| Crystal | Case | Theory | Remark | Mixing energy relative to isostructural MoS2 and MoSe2 sheets [meV per atom] |
|---|---|---|---|---|
| MoSeS | sheet | HSE06 | doubtful: it includes the strain energy of another functional's geometry | -1.462 |
| ordered MoSe0.5S1.5 | 2D sheet | HSE06 | doubtful: it includes the strain energy of another functional's geometry | 2.341 |